With LDA, we obtain for a 2D slab of ScSbSe2Te (biaxial strain ε∥ = +0.5%) an E(ε) − E(0) of 0.293 meV/atom and an average in-plane stress (tensile positive) of 0.474 N/m.
Calculations on α-copper indium diselenide (-1.5% equibiaxial strain in (001)) with PBEsol yield an E(ε) − E(0) of 2.177 meV/atom and a ⟨σ∥⟩ (tension positive) of -0.984 GPa.
With PET-MAD-S 1.6 (machine-learned potential), we obtain for InGaZnO4 (R3m) (-3% uniaxial strain along [11-20]) an E(ε) − E(0) of 5.725 meV/atom and a uniaxial stress σ (positive in tension) of -5.317 GPa.
Calculations on CoFe7 (P2/m, #10) (-0.8% equibiaxial strain in (100)) with MEAM (force field) yield an E(ε) − E(0) of 1.879 meV/atom and a ⟨σ∥⟩ (tension positive) of -3.274 GPa.
Calculations on a 2D slab of PbPS3 (biaxial strain ε∥ = +4%) with CHGNet 0.3.0 (machine-learned potential) (remark: doubtful) yield an E(ε) − E(0) of 6.256 meV/atom and an average in-plane stress (tensile positive) of 0.580 N/m.
Calculations on TaNbO5 (Pm) (-1.5% uniaxial strain along [100]) with PBE yield an E(ε) − E(0) of 2.394 meV/atom and a uniaxial stress σ (positive in tension) of -3.448 GPa.
With GFN1-xTB (tight binding), we obtain for Bi3SbTe6 (R3m) (-0.8% biaxial strain in the (0001) plane) an E(ε) − E(0) of 0.708 meV/atom and a ⟨σ∥⟩ (tension positive) of -0.471 GPa.
Calculations on a sheet of SnO (+1% biaxial strain in its plane) with PET-OMAD-S (machine-learned potential) yield an E(ε) − E(0) of 1.755 meV/atom and an average in-plane stress (tensile positive) of 0.761 N/m.
With PET-MAD-S 1.6 (machine-learned potential), we obtain for tetragonal germanium dioxide (+1% equibiaxial strain in (001)) an E(ε) − E(0) of 2.134 meV/atom and a ⟨σ∥⟩ (tension positive) of 3.584 GPa.
Calculations on Sn2Au (I4/mmm, #139) (-3.6% equibiaxial strain in (001)) with PBE yield an E(ε) − E(0) of 16.28 meV/atom and a ⟨σ∥⟩ (tension positive) of -2.695 GPa.
With PBE, we obtain for AlSc2N3 (I4/mmm, #139) (+2.4% equibiaxial strain in (110)) an E(ε) − E(0) of 14.38 meV/atom and a ⟨σ∥⟩ (tension positive) of 8.686 GPa.
Calculations on Pb2AlNbO6 (Pmm2) (+1.5% biaxial strain in the (001) plane, other dimensions held) with LDA (remark: doubtful) yield an E(ε) − E(0) of 6.596 meV/atom.
Calculations on ZnSn5O6 (Pmm2, #25) (uniaxially strained by +1% along [010]) with PBE+D3(BJ) yield an E(ε) − E(0) of 0.090 meV/atom and a uniaxial stress σ (positive in tension) of 0.196 GPa.
Calculations on GaIn2P2As (Imm2, #44) (+1.5% (001) biaxial strain, out-of-plane dimension fixed) with PET-MAD-S 1.6+D3(BJ) (machine-learned potential) yield an E(ε) − E(0) of 4.836 meV/atom and a ⟨σ∥⟩ (tension positive) of 2.053 GPa.
With PBE, we obtain for Sn3HfO8 (Pm, #6) (uniaxially strained by +1.6% along [100]) an E(ε) − E(0) of 0.154 meV/atom and a uniaxial stress σ (positive in tension) of 0.146 GPa.
With PBE, we obtain for LiNbO3-type lithium tantalate (+3.6% (0001) biaxial strain, out-of-plane dimension fixed) an E(ε) − E(0) of 19.33 meV/atom and a ⟨σ∥⟩ (tension positive) of 7.335 GPa.
Calculations on thallium indium disulfide-III (+1% equibiaxial strain in (11-20)) with MACE-MPA-0 (machine-learned potential) yield an E(ε) − E(0) of 1.140 meV/atom and a ⟨σ∥⟩ (tension positive) of 0.729 GPa.
With PET-OMat-S (machine-learned potential), we obtain for chalcopyrite silver gallium selenide (uniaxially strained by +0.8% along [100]) an E(ε) − E(0) of 0.187 meV/atom and a uniaxial stress σ (positive in tension) of 0.281 GPa.
With LDA, we obtain for CdGeS2 (I4/mcm) (+2.25% uniaxial strain along [001]) (remark: doubtful: it includes the strain energy of another functional's geometry) an E(ε) − E(0) of 9.773 meV/atom.
Calculations on cubic Hf3N4 (I-43d) (+2% biaxial strain in the (111) plane, other dimensions held) with PET-MAD-S 1.6 (machine-learned potential) yield an E(ε) − E(0) of 11.49 meV/atom and a ⟨σ∥⟩ (tension positive) of 7.727 GPa.
Calculations on tungsten trisulfide (Pm-3m, #221) (+4.5% (001) biaxial strain, out-of-plane dimension fixed) with PBEsol yield an E(ε) − E(0) of 70.54 meV/atom and a ⟨σ∥⟩ (tension positive) of 9.077 GPa.
With PET-OMAD-S (machine-learned potential), we obtain for Ag3KSe2 (C2/m, #12) (+3% equibiaxial strain in (010)) an E(ε) − E(0) of 6.695 meV/atom and a ⟨σ∥⟩ (tension positive) of 1.469 GPa.
Calculations on GaAl2P3 (Cc, #9) (+1.5% equibiaxial strain in (001)) with GFN1-xTB (tight binding) yield an E(ε) − E(0) of 4.386 meV/atom and a ⟨σ∥⟩ (tension positive) of 2.132 GPa.
With PBEsol, we obtain for cubic strontium titanate (Pm-3m, #221) (uniaxially strained by +0.8% along [111]) an E(ε) − E(0) of 0.581 meV/atom and a uniaxial stress σ (positive in tension) of 2.238 GPa.